Relaxed structures from a DFT study of Ge at the Σ5 (001) twist grain boundary in fcc Cu

They can include metastable forms and reference structures, such as a clean host or a free molecule. Learned potentials proposed many of the starting structures, and made any amorphous part.

A periodic cell (Cu149Ge), relaxed in r2SCAN with the first 20 atoms held:
150
Lattice="5.6536 5.6536 0 -5.6536 5.6536 0 -2.8221 -0.5261 27.4167" pbc="T T T"
Cu 0.778 2.521 0.184
Cu -0.217 4.824 0.183
Cu -3.695 6.005 0.18
Cu 1.959 6.004 0.18
Cu -1.391 6.999 0.187
Cu 4.263 6.999 0.187
Cu 0.778 8.175 0.184
Cu -0.217 10.479 0.183
Cu -1.39 2.632 25.441
Cu -3.695 3.625 25.447
Cu -5.87 4.803 25.442
Cu -0.216 4.804 25.442
Cu -4.876 7.107 25.445
Cu 0.778 7.106 25.445
Cu -1.39 8.286 25.441
Cu -3.695 9.279 25.447
Cu -2.543 0.307 25.665
Cu -2.543 5.96 25.665
Cu -5.37 3.142 27.379
Cu 0.284 3.142 27.379
Cu -0.879 3.119 1.919
Cu -4.22 4.23 1.918
Cu 1.433 4.231 1.917
Cu -1.994 5.346 1.918
Cu 3.66 5.346 1.918
Cu -3.106 7.656 1.919
Cu 2.548 7.656 1.919
Cu -0.878 8.773 1.919
Cu 0.279 0.847 1.981
Cu 0.279 6.501 1.981
Cu -1.43 1.415 3.719
Cu 0.838 2.554 3.719
Cu -2.554 3.677 3.731
Cu 3.099 3.676 3.729
Cu -0.293 4.799 3.719
Cu -3.676 5.937 3.72
Cu 1.977 5.937 3.721
Cu -1.43 7.069 3.72
Cu 0.839 8.207 3.72
Cu -0.293 10.453 3.718
Cu 0.267 0.85 5.5
Cu -0.861 3.111 5.511
Cu -4.255 4.246 5.511
Cu 1.399 4.245 5.511
Cu -1.99 5.373 5.512
Cu 3.663 5.372 5.511
Cu 0.267 6.503 5.5
Cu -3.125 7.636 5.51
Cu 2.53 7.636 5.509
Cu -0.861 8.766 5.51
Cu -1.431 1.414 7.295
Cu 0.828 2.548 7.295
Cu -2.561 3.68 7.296
Cu -0.299 4.81 7.304
Cu -3.697 5.942 7.293
Cu 1.958 5.942 7.291
Cu -1.431 7.071 7.294
Cu 0.829 8.204 7.292
Cu -2.56 9.333 7.296
Cu -0.301 10.464 7.304
Cu -0.872 3.105 9.085
Cu -4.257 4.246 9.085
Cu 1.399 4.245 9.082
Cu -2.008 5.381 9.082
Cu 3.642 5.377 9.088
Cu -5.393 6.513 9.087
Cu 0.262 6.518 9.082
Cu -3.133 7.637 9.074
Cu 2.522 7.637 9.072
Cu -0.871 8.764 9.088
Cu -5.964 4.818 10.833
Cu -0.306 4.82 10.816
Cu -1.467 1.424 10.891
Cu 0.843 2.54 10.882
Cu -2.582 3.658 10.874
Cu -3.69 5.966 10.888
Cu 1.959 5.972 10.887
Cu -1.463 7.085 10.888
Cu 0.846 8.192 10.884
Cu -2.586 9.309 10.884
Cu -0.829 3.157 12.599
Cu -4.286 4.294 12.615
Cu 1.352 4.323 12.614
Cu -1.983 5.307 12.622
Cu 3.65 5.292 12.635
Cu -5.476 6.489 12.639
Cu 0.181 6.5 12.639
Cu -0.811 8.798 12.619
Cu -3.126 1.983 12.848
Cu -3.108 7.644 12.836
Cu -5.95 4.777 14.573
Cu -0.281 4.845 14.568
Cu -1.43 2.505 14.789
Cu -3.591 3.66 14.784
Cu 2.096 3.7 14.771
Cu -2.567 5.96 14.81
Cu 3.051 5.986 14.802
Ge -4.767 7.145 14.788
Cu 0.889 7.144 14.797
Cu -1.394 8.134 14.794
Cu 0.29 3.166 16.529
Cu -1.944 4.262 16.544
Cu -4.25 5.359 16.548
Cu 1.412 5.379 16.54
Cu -0.813 6.488 16.549
Cu 0.287 8.796 16.541
Cu -1.934 9.921 16.544
Cu -0.839 0.844 16.56
Cu -3.099 2 16.605
Cu -3.079 7.654 16.604
Cu -2.529 0.295 18.347
Cu -1.392 2.57 18.345
Cu -3.669 3.695 18.349
Cu 1.992 3.699 18.342
Cu -2.529 5.942 18.341
Cu 0.854 7.081 18.347
Cu -1.392 8.214 18.345
Cu -5.923 4.821 18.357
Cu -0.264 4.818 18.354
Cu -4.8 7.086 18.355
Cu -0.841 0.869 20.132
Cu -3.101 1.997 20.125
Cu -5.362 3.124 20.143
Cu 0.296 3.129 20.143
Cu -1.968 4.257 20.132
Cu -4.23 5.387 20.132
Cu 1.426 5.389 20.133
Cu -0.838 6.517 20.133
Cu -3.098 7.649 20.121
Cu -1.968 9.91 20.132
Cu -2.538 0.302 21.908
Cu -1.414 2.562 21.917
Cu -3.66 3.692 21.917
Cu -5.93 4.832 21.916
Cu -0.275 4.831 21.918
Cu -2.539 5.955 21.907
Cu -4.797 7.078 21.916
Cu 0.856 7.078 21.918
Cu -1.415 8.213 21.919
Cu -3.658 9.346 21.917
Cu -3.097 1.974 23.714
Cu -5.366 3.128 23.65
Cu 0.288 3.128 23.651
Cu -1.985 4.284 23.712
Cu -4.211 5.399 23.715
Cu 1.443 5.399 23.714
Cu -6.522 6.511 23.711
Cu -0.869 6.51 23.711
Cu -3.097 7.626 23.715
Cu -1.985 9.938 23.712

A periodic cell (Cu149Ge), relaxed in r2SCAN with the first 20 atoms held:
150
Lattice="5.6536 5.6536 0 -5.6536 5.6536 0 -2.8221 -0.5261 27.4167" pbc="T T T"
Cu 0.778 2.521 0.184
Cu -0.217 4.824 0.183
Cu -3.695 6.005 0.18
Cu 1.959 6.004 0.18
Cu -1.391 6.999 0.187
Cu 4.263 6.999 0.187
Cu 0.778 8.175 0.184
Cu -0.217 10.479 0.183
Cu -1.39 2.632 25.441
Cu -3.695 3.625 25.447
Cu -5.87 4.803 25.442
Cu -0.216 4.804 25.442
Cu -4.876 7.107 25.445
Cu 0.778 7.106 25.445
Cu -1.39 8.286 25.441
Cu -3.695 9.279 25.447
Cu -2.543 0.307 25.665
Cu -2.543 5.96 25.665
Cu -5.37 3.142 27.379
Cu 0.284 3.142 27.379
Cu -0.876 3.114 1.919
Cu -4.217 4.226 1.917
Cu 1.436 4.226 1.917
Cu -1.99 5.342 1.917
Cu 3.663 5.342 1.917
Cu -3.102 7.652 1.919
Cu 2.551 7.651 1.92
Cu -0.875 8.769 1.919
Cu 0.282 0.843 1.981
Cu 0.283 6.496 1.981
Cu -1.424 1.406 3.72
Cu 0.845 2.545 3.719
Cu -2.547 3.667 3.729
Cu 3.106 3.668 3.73
Cu -0.287 4.789 3.717
Cu -3.67 5.928 3.72
Cu 1.984 5.927 3.721
Cu -1.424 7.06 3.719
Cu 0.845 8.199 3.721
Cu -0.286 10.444 3.719
Cu 0.278 0.837 5.5
Cu -0.851 3.099 5.51
Cu -4.245 4.233 5.512
Cu 1.407 4.233 5.51
Cu -1.981 5.359 5.511
Cu 3.673 5.359 5.511
Cu 0.276 6.49 5.5
Cu -3.116 7.622 5.51
Cu 2.538 7.623 5.509
Cu -0.853 8.753 5.512
Cu -1.418 1.398 7.292
Cu 0.841 2.533 7.293
Cu -2.547 3.662 7.296
Cu -0.287 4.792 7.304
Cu -3.682 5.925 7.295
Cu 1.97 5.924 7.291
Cu -1.418 7.051 7.294
Cu 0.84 8.185 7.293
Cu -2.551 9.316 7.296
Cu -0.287 10.448 7.304
Cu -0.854 3.084 9.087
Cu -4.239 4.224 9.085
Cu 1.411 4.224 9.088
Cu -1.992 5.357 9.086
Cu 3.657 5.358 9.082
Cu -5.378 6.495 9.083
Cu 0.278 6.492 9.085
Cu -3.116 7.616 9.075
Cu 2.538 7.617 9.072
Cu -0.858 8.74 9.083
Cu -5.954 4.793 10.817
Cu -0.297 4.789 10.832
Cu -1.451 1.404 10.887
Cu 0.865 2.511 10.884
Cu -2.554 3.632 10.889
Cu -3.673 5.94 10.884
Cu 1.985 5.942 10.884
Cu -1.442 7.06 10.889
Cu 0.865 8.168 10.873
Cu -2.563 9.287 10.887
Cu -0.774 3.102 12.632
Cu -4.289 4.269 12.597
Cu 1.375 4.285 12.618
Cu -1.967 5.276 12.64
Cu 3.674 5.275 12.641
Cu -5.458 6.454 12.619
Cu 0.233 6.468 12.617
Cu -0.782 8.769 12.619
Cu -3.11 1.976 12.847
Cu -3.118 7.644 12.834
Cu -5.963 4.826 14.569
Cu -0.243 4.813 14.573
Cu -1.443 2.505 14.804
Cu -3.615 3.679 14.785
Cu 2.06 3.717 14.79
Ge -2.605 5.998 14.791
Cu 3.052 6.001 14.8
Cu -4.811 7.202 14.772
Cu 0.881 7.171 14.782
Cu -1.421 8.196 14.811
Cu -0.837 0.867 16.542
Cu 0.273 3.174 16.542
Cu -4.28 5.397 16.529
Cu 1.397 5.395 16.539
Cu -0.818 6.514 16.548
Cu 0.279 8.818 16.543
Cu -3.114 2.01 16.605
Cu -1.957 4.27 16.559
Cu -3.114 7.685 16.605
Cu -1.947 9.95 16.55
Cu -2.54 0.31 18.345
Cu -1.407 2.579 18.348
Cu -3.682 3.715 18.346
Cu 1.981 3.715 18.345
Cu -4.814 7.102 18.342
Cu 0.843 7.095 18.349
Cu -1.4 8.235 18.343
Cu -5.93 4.842 18.355
Cu -0.279 4.838 18.356
Cu -2.544 5.965 18.354
Cu -0.849 0.882 20.133
Cu -3.111 2.008 20.125
Cu -5.369 3.139 20.143
Cu 0.286 3.139 20.142
Cu -1.978 4.268 20.131
Cu -4.241 5.403 20.133
Cu 1.417 5.398 20.133
Cu -0.847 6.534 20.133
Cu -3.109 7.665 20.122
Cu -1.974 9.924 20.133
Cu -2.545 0.31 21.908
Cu -1.421 2.571 21.919
Cu -3.666 3.702 21.917
Cu -5.935 4.841 21.918
Cu -0.282 4.84 21.916
Cu -2.544 5.964 21.906
Cu -4.802 7.088 21.917
Cu 0.851 7.086 21.917
Cu -1.421 8.223 21.918
Cu -3.664 9.354 21.918
Cu -5.369 3.133 23.65
Cu -3.1 1.978 23.713
Cu 0.285 3.133 23.65
Cu -1.988 4.289 23.713
Cu -4.214 5.404 23.715
Cu 1.439 5.403 23.714
Cu -6.525 6.516 23.711
Cu -0.872 6.515 23.712
Cu -3.1 7.631 23.714
Cu -1.988 9.943 23.713

A periodic cell (Cu149Ge), relaxed in r2SCAN with the first 20 atoms held:
150
Lattice="5.6536 5.6536 0 -5.6536 5.6536 0 -2.8221 -0.5261 27.4167" pbc="T T T"
Cu 0.778 2.521 0.184
Cu -0.217 4.824 0.183
Cu -3.695 6.005 0.18
Cu 1.959 6.004 0.18
Cu -1.391 6.999 0.187
Cu 4.263 6.999 0.187
Cu 0.778 8.175 0.184
Cu -0.217 10.479 0.183
Cu -1.39 2.632 25.441
Cu -3.695 3.625 25.447
Cu -5.87 4.803 25.442
Cu -0.216 4.804 25.442
Cu -4.876 7.107 25.445
Cu 0.778 7.106 25.445
Cu -1.39 8.286 25.441
Cu -3.695 9.279 25.447
Cu -2.543 0.307 25.665
Cu -2.543 5.96 25.665
Cu -5.37 3.142 27.379
Cu 0.284 3.142 27.379
Cu -0.871 3.118 1.919
Cu -4.213 4.229 1.917
Cu 1.441 4.229 1.917
Cu -1.986 5.345 1.918
Cu 3.667 5.345 1.919
Cu -3.098 7.655 1.92
Cu 2.556 7.655 1.919
Cu -0.871 8.772 1.92
Cu 0.287 0.846 1.981
Cu 0.287 6.5 1.981
Cu -1.414 1.413 3.72
Cu 0.854 2.551 3.72
Cu -2.539 3.674 3.729
Cu 3.115 3.674 3.731
Cu -0.278 4.797 3.718
Cu -3.662 5.934 3.721
Cu 1.993 5.935 3.72
Cu -1.415 7.067 3.72
Cu 0.854 8.205 3.719
Cu -0.278 10.451 3.719
Cu 0.29 0.847 5.501
Cu -0.838 3.11 5.511
Cu -4.233 4.242 5.511
Cu 1.421 4.244 5.511
Cu -1.967 5.369 5.511
Cu 3.686 5.37 5.511
Cu 0.29 6.5 5.5
Cu -3.103 7.632 5.51
Cu 2.552 7.633 5.51
Cu -0.838 8.762 5.511
Cu -1.401 1.412 7.295
Cu 0.858 2.547 7.294
Cu -2.531 3.676 7.296
Cu -0.269 4.808 7.305
Cu -3.666 5.936 7.293
Cu 1.987 5.939 7.293
Cu -1.401 7.064 7.293
Cu 0.858 8.197 7.294
Cu -2.531 9.329 7.293
Cu -0.27 10.461 7.304
Cu -0.834 3.105 9.086
Cu -4.219 4.238 9.083
Cu 1.437 4.242 9.086
Cu -1.971 5.374 9.085
Cu 3.681 5.374 9.081
Cu -5.355 6.513 9.085
Cu 0.297 6.508 9.09
Cu -3.096 7.634 9.072
Cu 2.559 7.634 9.075
Cu -0.835 8.754 9.082
Cu -5.925 4.801 10.817
Cu -0.267 4.802 10.833
Cu -1.417 1.426 10.883
Cu 0.892 2.543 10.89
Cu -2.538 3.654 10.889
Cu -3.647 5.963 10.876
Cu 2.011 5.963 10.884
Cu -1.421 7.083 10.886
Cu 0.887 8.19 10.886
Cu -2.534 9.303 10.884
Cu -0.752 3.134 12.639
Cu -4.25 4.315 12.619
Cu 1.423 4.325 12.63
Cu -1.947 5.328 12.618
Cu 3.721 5.298 12.618
Cu -5.401 6.467 12.601
Cu 0.237 6.477 12.62
Cu -0.757 8.778 12.637
Cu -3.119 1.983 12.834
Cu -3.102 7.646 12.848
Cu -5.942 4.797 14.568
Cu -0.276 4.864 14.572
Ge -1.456 2.499 14.792
Cu -3.652 3.688 14.809
Cu 2.038 3.664 14.8
Cu 2.993 5.949 14.777
Cu -2.628 5.989 14.786
Cu -4.791 7.143 14.785
Cu 0.824 7.165 14.79
Cu -1.459 8.156 14.801
Cu -0.856 0.828 16.532
Cu -4.278 5.384 16.542
Cu 1.367 5.379 16.544
Cu -0.853 6.505 16.543
Cu 0.246 8.812 16.548
Cu -1.979 9.922 16.543
Cu -3.145 1.994 16.604
Cu 0.272 3.151 16.559
Cu -1.972 4.288 16.55
Cu -3.123 7.648 16.605
Cu -3.693 3.704 18.344
Cu 1.962 3.698 18.349
Cu 3.093 5.948 18.341
Cu -2.553 5.951 18.348
Cu -4.829 7.08 18.345
Cu 0.825 7.089 18.345
Cu -1.421 8.222 18.348
Cu -1.423 2.566 18.355
Cu -5.954 4.828 18.355
Cu -0.295 4.826 18.358
Cu -0.863 0.868 20.133
Cu -3.125 1.999 20.122
Cu -5.382 3.132 20.143
Cu 0.275 3.127 20.141
Cu -1.989 4.26 20.133
Cu -4.25 5.39 20.133
Cu 1.403 5.392 20.133
Cu -0.858 6.526 20.134
Cu -3.122 7.65 20.125
Cu -1.991 9.912 20.133
Cu -2.554 0.304 21.907
Cu -1.43 2.562 21.917
Cu -3.673 3.694 21.918
Cu -5.944 4.834 21.918
Cu -0.29 4.833 21.917
Cu -2.552 5.957 21.908
Cu -4.813 7.079 21.917
Cu 0.842 7.081 21.919
Cu -1.43 8.216 21.919
Cu -3.674 9.348 21.918
Cu -3.104 1.974 23.714
Cu -5.374 3.13 23.651
Cu 0.279 3.129 23.651
Cu -1.992 4.285 23.713
Cu -4.219 5.4 23.713
Cu 1.435 5.4 23.713
Cu -6.53 6.512 23.713
Cu -0.877 6.512 23.712
Cu -3.106 7.627 23.714
Cu -1.993 9.939 23.713

A periodic cell (Cu149Ge), relaxed in r2SCAN with the first 20 atoms held:
150
Lattice="5.6536 5.6536 0 -5.6536 5.6536 0 -2.8221 -0.5261 27.4167" pbc="T T T"
Cu 0.778 2.521 0.184
Cu -0.217 4.824 0.183
Cu -3.695 6.005 0.18
Cu 1.959 6.004 0.18
Cu -1.391 6.999 0.187
Cu 4.263 6.999 0.187
Cu 0.778 8.175 0.184
Cu -0.217 10.479 0.183
Cu -1.39 2.632 25.441
Cu -3.695 3.625 25.447
Cu -5.87 4.803 25.442
Cu -0.216 4.804 25.442
Cu -4.876 7.107 25.445
Cu 0.778 7.106 25.445
Cu -1.39 8.286 25.441
Cu -3.695 9.279 25.447
Cu -2.543 0.307 25.665
Cu -2.543 5.96 25.665
Cu -5.37 3.142 27.379
Cu 0.284 3.142 27.379
Cu -0.874 3.123 1.919
Cu -4.216 4.234 1.917
Cu 1.438 4.234 1.917
Cu -1.989 5.35 1.918
Cu 3.665 5.35 1.918
Cu -3.1 7.66 1.919
Cu 2.553 7.66 1.918
Cu -0.874 8.776 1.919
Cu 0.284 0.851 1.982
Cu 0.284 6.505 1.981
Cu -1.421 1.422 3.72
Cu 0.848 2.561 3.719
Cu -2.545 3.683 3.729
Cu 3.109 3.683 3.729
Cu -0.283 4.806 3.717
Cu -3.667 5.944 3.72
Cu 1.987 5.944 3.719
Cu -1.421 7.076 3.72
Cu 0.848 8.214 3.72
Cu -0.284 10.459 3.72
Cu 0.282 0.86 5.501
Cu -0.846 3.123 5.51
Cu -4.241 4.257 5.511
Cu 1.412 4.257 5.51
Cu -1.976 5.382 5.509
Cu 3.677 5.383 5.512
Cu 0.281 6.514 5.499
Cu -3.111 7.646 5.509
Cu 2.544 7.645 5.51
Cu -0.848 8.776 5.511
Cu -1.412 1.428 7.293
Cu 0.847 2.564 7.294
Cu -2.541 3.693 7.294
Cu -0.282 4.826 7.304
Cu -3.675 5.955 7.293
Cu 1.975 5.955 7.294
Cu -1.412 7.081 7.293
Cu 0.848 8.216 7.292
Cu -2.544 9.347 7.297
Cu -0.282 10.478 7.304
Cu -0.85 3.126 9.085
Cu -4.23 4.262 9.081
Cu 1.419 4.263 9.086
Cu -1.983 5.395 9.087
Cu 3.666 5.396 9.085
Cu -5.367 6.532 9.083
Cu 0.283 6.533 9.087
Cu -3.11 7.655 9.074
Cu 2.543 7.654 9.072
Cu -0.848 8.777 9.082
Cu -5.93 4.828 10.816
Cu -0.279 4.832 10.832
Cu -1.439 1.452 10.876
Cu 0.871 2.561 10.888
Cu -2.558 3.679 10.884
Cu -3.663 5.987 10.887
Cu 1.982 5.989 10.89
Cu -1.438 7.11 10.885
Cu 0.877 8.217 10.885
Cu -2.554 9.334 10.882
Cu -0.804 3.155 12.617
Cu -4.252 4.342 12.635
Cu 1.391 4.345 12.637
Cu -1.953 5.336 12.622
Cu 3.713 5.352 12.601
Cu -5.442 6.506 12.619
Cu 0.2 6.524 12.634
Cu -0.77 8.824 12.617
Cu -3.115 2 12.847
Cu -3.109 7.639 12.833
Cu -5.914 4.817 14.566
Cu -0.325 4.832 14.575
Cu -1.45 2.479 14.788
Cu -3.616 3.651 14.798
Ge 2.038 3.651 14.791
Cu -2.624 5.934 14.793
Cu 3.049 5.971 14.786
Cu -4.803 7.104 14.808
Cu 0.874 7.145 14.799
Cu -1.412 8.101 14.775
Cu -0.845 0.83 16.544
Cu 0.25 3.135 16.548
Cu -1.964 4.254 16.542
Cu -4.274 5.353 16.549
Cu -0.839 6.475 16.543
Cu 0.271 8.783 16.54
Cu -1.942 9.905 16.53
Cu -3.108 1.986 16.605
Cu 1.388 5.379 16.559
Cu -3.11 7.618 16.605
Cu -1.41 2.556 18.35
Cu -3.682 3.685 18.348
Cu -2.549 5.933 18.343
Cu 3.114 5.933 18.344
Cu -4.82 7.07 18.343
Cu 0.84 7.071 18.347
Cu -1.407 8.203 18.341
Cu 1.975 3.685 18.355
Cu -5.942 4.806 18.355
Cu -0.286 4.81 18.357
Cu -0.851 0.86 20.133
Cu -3.112 1.987 20.125
Cu -5.371 3.115 20.143
Cu 0.281 3.117 20.143
Cu -1.982 4.25 20.134
Cu -4.245 5.378 20.133
Cu 1.413 5.381 20.131
Cu -0.853 6.512 20.132
Cu -3.114 7.638 20.122
Cu -1.978 9.899 20.133
Cu -2.546 0.295 21.907
Cu -1.424 2.556 21.918
Cu -3.668 3.685 21.919
Cu -5.938 4.825 21.918
Cu -0.283 4.826 21.916
Cu -2.548 5.949 21.908
Cu -4.806 7.072 21.918
Cu 0.848 7.071 21.918
Cu -1.424 8.207 21.917
Cu -3.667 9.339 21.916
Cu -3.101 1.969 23.714
Cu -5.371 3.124 23.65
Cu 0.284 3.125 23.651
Cu -1.989 4.282 23.712
Cu -4.215 5.396 23.714
Cu 1.438 5.396 23.714
Cu -6.527 6.508 23.711
Cu -0.873 6.507 23.712
Cu -3.101 7.623 23.715
Cu -1.99 9.934 23.713

A periodic cell (Cu149Ge), relaxed in r2SCAN with the first 20 atoms held:
150
Lattice="5.6536 5.6536 0 -5.6536 5.6536 0 -2.8221 -0.5261 27.4167" pbc="T T T"
Cu 0.778 2.521 0.184
Cu -0.217 4.824 0.183
Cu -3.695 6.005 0.18
Cu 1.959 6.004 0.18
Cu -1.391 6.999 0.187
Cu 4.263 6.999 0.187
Cu 0.778 8.175 0.184
Cu -0.217 10.479 0.183
Cu -1.39 2.632 25.441
Cu -3.695 3.625 25.447
Cu -5.87 4.803 25.442
Cu -0.216 4.804 25.442
Cu -4.876 7.107 25.445
Cu 0.778 7.106 25.445
Cu -1.39 8.286 25.441
Cu -3.695 9.279 25.447
Cu -2.543 0.307 25.665
Cu -2.543 5.96 25.665
Cu -5.37 3.142 27.379
Cu 0.284 3.142 27.379
Cu -0.879 3.118 1.92
Cu -4.221 4.23 1.919
Cu 1.433 4.229 1.917
Cu -1.994 5.345 1.918
Cu 3.66 5.345 1.918
Cu -3.105 7.655 1.92
Cu 2.548 7.655 1.92
Cu -0.879 8.771 1.92
Cu 0.279 0.846 1.982
Cu 0.279 6.5 1.981
Cu -1.43 1.413 3.722
Cu 0.839 2.551 3.721
Cu -2.554 3.673 3.731
Cu 3.099 3.674 3.731
Cu -0.292 4.796 3.719
Cu -3.676 5.935 3.722
Cu 1.977 5.935 3.721
Cu -1.43 7.066 3.721
Cu 0.839 8.204 3.722
Cu -0.294 10.45 3.721
Cu 0.269 0.846 5.502
Cu -0.861 3.109 5.513
Cu -4.255 4.242 5.512
Cu 1.398 4.243 5.514
Cu -1.99 5.367 5.512
Cu 3.662 5.369 5.515
Cu 0.266 6.5 5.503
Cu -3.124 7.632 5.514
Cu 2.528 7.632 5.513
Cu -0.862 8.762 5.513
Cu -1.43 1.411 7.296
Cu 0.829 2.544 7.296
Cu -2.562 3.671 7.298
Cu -0.302 4.806 7.308
Cu -3.692 5.934 7.295
Cu 1.956 5.939 7.296
Cu -1.431 7.063 7.296
Cu 0.825 8.199 7.297
Cu -2.56 9.331 7.3
Cu -0.3 10.462 7.304
Cu -0.873 3.097 9.091
Cu -4.257 4.238 9.086
Cu 1.396 4.242 9.079
Cu -2.01 5.369 9.089
Cu 3.645 5.381 9.088
Cu -5.385 6.508 9.085
Cu 0.258 6.51 9.094
Cu -3.13 7.632 9.076
Cu 2.517 7.629 9.079
Cu -0.872 8.759 9.086
Cu -5.957 4.811 10.828
Cu -0.328 4.812 10.832
Cu -1.459 1.42 10.893
Cu 0.847 2.517 10.888
Cu -2.591 3.647 10.885
Cu -3.69 5.955 10.894
Cu 1.963 5.979 10.908
Cu -1.469 7.08 10.893
Cu 0.842 8.189 10.893
Cu -2.562 9.309 10.876
Cu -0.834 3.12 12.627
Cu -4.296 4.303 12.635
Ge 1.362 4.306 12.64
Cu -2.014 5.292 12.648
Cu -0.797 8.797 12.633
Cu 3.681 5.314 12.652
Cu -5.466 6.472 12.652
Cu 0.153 6.511 12.665
Cu -3.121 2.013 12.871
Cu -3.106 7.6 12.864
Cu -5.931 4.816 14.588
Cu -0.291 4.824 14.601
Cu -1.422 2.492 14.817
Cu -3.581 3.688 14.796
Cu 2.072 3.673 14.794
Cu -2.587 5.986 14.816
Cu 3.08 5.995 14.835
Cu -4.773 7.128 14.817
Cu 0.896 7.164 14.817
Cu -1.404 8.137 14.804
Cu 0.29 3.151 16.543
Cu -1.938 4.271 16.546
Cu -4.247 5.378 16.547
Cu 1.407 5.381 16.548
Cu -0.816 6.497 16.549
Cu 0.292 8.813 16.545
Cu -1.937 9.917 16.542
Cu -0.82 0.844 16.557
Cu -3.098 2.007 16.615
Cu -3.094 7.658 16.599
Cu -2.529 0.294 18.341
Cu -1.391 2.569 18.346
Cu -3.664 3.705 18.348
Cu 1.991 3.701 18.342
Cu -2.53 5.952 18.34
Cu -4.798 7.087 18.343
Cu 0.852 7.088 18.347
Cu -1.39 8.219 18.342
Cu -5.922 4.825 18.356
Cu -0.267 4.824 18.354
Cu -0.839 0.871 20.13
Cu -3.1 1.999 20.12
Cu -5.359 3.13 20.141
Cu 0.296 3.13 20.139
Cu -1.967 4.261 20.129
Cu -4.23 5.392 20.131
Cu 1.425 5.391 20.128
Cu -0.84 6.523 20.13
Cu -3.099 7.653 20.119
Cu -1.967 9.912 20.129
Cu -2.538 0.303 21.904
Cu -1.415 2.564 21.914
Cu -3.659 3.694 21.915
Cu -5.93 4.834 21.916
Cu -0.275 4.833 21.916
Cu -2.539 5.958 21.906
Cu -4.796 7.081 21.915
Cu 0.857 7.08 21.914
Cu -1.415 8.216 21.915
Cu -3.658 9.348 21.915
Cu -5.366 3.129 23.649
Cu 0.288 3.129 23.65
Cu -3.097 1.974 23.712
Cu -1.985 4.285 23.712
Cu -4.211 5.4 23.714
Cu 1.443 5.401 23.714
Cu -6.522 6.513 23.709
Cu -0.869 6.512 23.71
Cu -3.097 7.628 23.713
Cu -1.985 9.938 23.712
